Crystal  Space group  System  Method  Remark  Result
gaseous C5F12  -  name: perfluoropentane  ωB97M-V//ωB97X-D3(BJ)  not checked against measurements  adiabatic electron affinity (the anion is much stretched) 0.16 eV; anion vertical detachment energy (the anion is much stretched) 3.22 eV
(101) surface of α-cristobalite SiO₂ with an areal chlorine density of 4.9 nm⁻²  -  reaction Cl* + aniline → NHPh* + HCl, 10 Pa gas pressure, 1.63 nm² cell  transition-state theory on rev-vdW-DF2//r2SCAN+rVV10  this method missed its lab check on sticking probabilities  Arrhenius activation energy of the reaction from the adsorbed state (250 °C) 1.09 eV; log10 of the rate constant of the reaction from the adsorbed state in s⁻¹ (250 °C) 0.4; log10 of the reverse rate constant in s⁻¹ (250 °C) 1.9; log10 of the reaction probability per collision (250 °C) -13.3
cubic yttrium oxide  -  yttrium vacancy defect, charge -2, spin 1/2, on the Y site with 6 O at a mean 2.28 Å, about C1 symmetry, nucleus: Y with 6 O at 2.23 to 2.32 Å, 2.3 Å from the atom with the most spin  HSE  this charge is never the stable one; the isotropic part lacks core polarization  principal ⁸⁹Y hyperfine value (smallest in size) 5.66 MHz; principal ⁸⁹Y hyperfine value (middle in size) 6.79 MHz; principal ⁸⁹Y hyperfine value (largest in size) 7.10 MHz
In-Ga-Zn oxide (amorphous, 2:1:3 metal atomic ratio)  -  Zn atom (bonded to 5 O; 2.73 Å from the defect) at interstitial H (charge -1; as H on metal; nearest metals In at 1.7 Å, Ga at 2.6 Å, Zn at 2.7 Å, Ga at 2.8 Å and Zn at 3.1 Å)  r²SCAN  such values missed their lab check; a learned potential made the glass; usually not the lowest form at this charge; includes a lasting rearrangement of the glass  quadrupole coupling C_Q of ⁶⁷Zn 25.0 MHz; field-gradient asymmetry η 0.43
Ni3Al  Pm-3m  O trapped at a vacancy of Ni, O next to 4 Ni, including the vacancy's formation, O taken from H2O with release of H2, removed Ni referred to the pure element  r²SCAN  not checked against measurements; run without spin, though r2SCAN would give the crystal moments  solution energy (without zero-point energy) 2.53 eV; solution energy (with zero-point energy) 2.29 eV
gas-phase reaction ZrEt3 → ZrEt2 + Et  -  -  a collision-limit estimate on PBE0-D3(BJ)  not checked against measurements; a ground state's spin is unsure  log10 of an upper bound on the high-pressure rate constant in s⁻¹ (200 °C) -10.6; log10 of an upper bound on the high-pressure rate constant in s⁻¹ (300 °C) -5.6; log10 of an upper bound on the high-pressure rate constant in s⁻¹ (400 °C) -2.0
wurtzite aluminum nitride  -  boron interstitial defect  r²SCAN  -  Bader charge of the B atom (defect charge +3) 2.18 e; Bader charge of the B atom (defect charge +2) 1.45 e; Bader charge of the B atom (defect charge +1) 0.63 e; Bader charge of the B atom (defect charge 0) -0.04 e; Bader charge of the B atom (defect charge -1) -0.67 e; Bader charge of the B atom (defect charge -2) -1.37 e
Be/Hf co-substituted wurtzite AlN with cation-site fractions of 8.33% Be and 8.33% Hf  -  zero stress, one Al₄₀Be₄Hf₄N₄₈ special quasirandom structure (SQS), single-domain  DFT-LDA  the same calculation in r2SCAN+rVV10 missed its lab check  piezoelectric constant d33 10.8 pm/V; piezoelectric constant d31 -4.1 pm/V; piezoelectric constant d15 -3.0 pm/V; piezoelectric constant d33,f of a clamped film (along c) 7.31 pm/V
In-Ga-Zn oxide (amorphous, 5:1:3 metal atomic ratio)  -  O atom (bonded to 3 In and 1 Zn; 3.55 Å from the defect) at interstitial H (charge -1; as a hydroxyl; nearest metals Zn at 2.6 Å, In at 2.8 Å, In at 2.9 Å, In at 3.1 Å and In at 3.1 Å)  HSE06 on r2SCAN geometries  such values missed their lab check; a learned potential made the glass; metals trap two of the electrons, and in HSE06 such forms are almost never as stable as charge +1; includes a lasting rearrangement of the glass; the sign means little, as η is near 1  quadrupole coupling C_Q of ¹⁷O 2.72 MHz
gas-phase dissociative ionization e⁻ + GaMe(OEt) → GaMe⁺ + OEt + 2 e⁻  -  -  ωB97M-V//ωB97X-D3(BJ)  not checked against measurements; a structure keeps a stray imaginary mode  thermochemical threshold energy at 0 K 9.98 eV
alpha-alumina  -  complex formed by a substitutional yttrium impurity at the aluminum site and a hydrogen interstitial defect, charge -1, C3 symmetry, local vibrational mode: the highest of 2, an asymmetric Al-H-Y stretch  r²SCAN  -  share of the mode's kinetic energy (on the defect's H) 0.99; angle of the motion from the c axis (for the defect's H) 0 degrees
Si₃H₈(a) + F(a) → SiH₃SiH₂SiH₂(a) + HF(a) step at the silicon-terminated (011) plane of IrSi (indexed with b < a < c)  -  -  RPBE//rev-vdW-DF2  -  activation barrier from the separately adsorbed reactants 1.62 eV
OH-terminated amorphous InGaZnO₄ (6.9 OH nm⁻²)  -  bis(ethylcyclopentadienyl)ruthenium adsorbed on a full inhibitor layer of butanethiol (bound by BuSH + OH* → C4H9S* + H2O; 5.2 per nm²), less one molecule per cell,, 10 Pa gas pressure, 1.16 nm² cell  transition-state theory on optB88-vdW//r2SCAN+rVV10  not checked against measurements; one patch of a glass that a learned potential made; the slab has a lower form; with estimated vibrations  log10 of the equilibrium fractional coverage by the intact molecule, ignoring reactions (250 °C) -5.7
dissociation of adsorbed CH₂ into adsorbed CH and H on Si/Ti-terminated C54 TiSi₂(131) (a < b < c setting)  -  -  r2SCAN+rVV10//rev-vdW-DF2  the same calculation in rev-vdW-DF2 missed its lab check  activation barrier from the adsorbed reactant 0.88 eV
monoclinic ZrO2  P21/c  In on Zr's site, charge -1, atom: Zr with 7 O at 2.00 to 2.29 Å, 3.9 Å from the defect  PBEsol ΔSCF on r2SCAN geometries  such values missed their lab check, which had only other elements  core-level Zr 3d binding-energy shift (relative to the perfect crystal) -0.27 eV
H interstitial near the amorphous ZrO₂/amorphous Al₂O₃ interface  -  depth of 5.8 Å in amorphous ZrO₂ from interface 2, 1 O neighbor(s) in charge state +1, 2 Zr neighbor(s) in charge state -1  HSE  one site in one model; the H stays a proton, with its electrons on the stack's own atoms; this method missed its lab check  effective correlation energy U (charge 0) -1.20 eV
isolated Rh adatom at a close-packed step of the Rh(100) surface  -  -  r2SCAN+rVV10  the program warned about an electronic state; the slab's magnetism may be an artefact  energy at the step's foot relative to the terrace -0.401 eV
bixbyite indium oxide  -  substitutional chromium impurity at the indium site, C2-symmetric In site, charge +1, 2 unpaired electrons, no free-carrier scattering, 1e20 defects/cm³  HSE06 (partly with r2SCAN force constants) + T-matrix and Boltzmann transport  the same calculation in r2SCAN missed its lab check on dopants that give free carriers; the defect's scattering is probably a little low; leaves out scattering by the defect's spin or reorientation  lattice thermal conductivity at 300 K (with only the defect's force-constant change) 12.1 W/(m K)
intermediate of the aqueous Al(OH)₂(H₂O)-OAl(OH)₂(H₂O) + H₂PO₄⁻ reaction (Al–O cleavage, Al₂O₃ cluster model)  -  3 further explicit waters, etchant at 1 mol/L, a path on which the metal first binds the new group; at this point: with the bond whole and a new group other than water on the metal  ωB97M-V/SMD//B3LYP-D4  -  Al-O Wiberg bond order (bond to the leaving group) 0.46; intrinsic atomic orbital charge on the central Al 1.55 e; intrinsic atomic orbital charge on the leaving O -0.92 e
gas-phase reaction Si(NEtMe)(OMe)3 → Si(OMe)3 + NEtMe  -  -  ωB97M-V//PBE0-D3(BJ)  not checked against measurements  bond dissociation enthalpy at 298 K 434.0 kJ/mol; Gibbs energy of reaction at 298 K and 1 bar 373 kJ/mol; Gibbs energy of reaction at 500 K and 1 bar 331 kJ/mol; Gibbs energy of reaction at 700 K and 1 bar 290 kJ/mol
amorphous Ga₂O₃  -  Ga atom (bonded to 6 O; to 5 O without the defect; 3.80 Å from the defect) at an O vacancy (charge 0; the missing O was bonded to 3 Ga; nearest metals Ga at 1.7 Å, Ga at 1.9 Å, Ga at 3.1 Å, Ga at 3.2 Å and Ga at 3.7 Å)  r²SCAN  not checked against measurements; a learned potential made the glass; includes a lasting rearrangement of the glass; with the core hole its sign may differ  initial-state Ga 1s binding-energy shift (relative to its element's mean in the defect-free film) -0.36 eV; initial-state Ga 1s binding-energy shift (relative to the same atom without the defect) -0.16 eV
gas-phase dissociation SiH2(NHtBu)2⁺ → SiH2(NHtBu) + NHtBu⁺ (rearranged)  -  -  ωB97M-V//ωB97X-D3(BJ)  not checked against measurements  dissociation energy at 0 K 1.31 eV
HCN* → CN* + H* on the Mo/N-terminated β-Mo₂N(001) surface  -  -  harmonic transition-state theory on r2SCAN+rVV10//rev-vdW-DF2  the same calculation in rev-vdW-DF2 missed its lab check on barriers  log10 of the forward rate constant in s⁻¹ (200 °C) 11.3; log10 of the forward rate constant in s⁻¹ (300 °C) 11.6; log10 of the forward rate constant in s⁻¹ (400 °C) 11.8; log10 of the backward rate constant in s⁻¹ (300 °C, per site at unit coverages) 8.3; log10 of the reaction probability per collision from the gas (300 °C) 0.0
ion-pair production in the gas phase (e + CoO₂ → CoO⁺ + O⁻ + e)  -  -  r2SCAN-D4//ωB97X-D3(BJ)  not checked against measurements; a ground state's spin is unsure  thermochemical threshold energy at 0 K 11.03 eV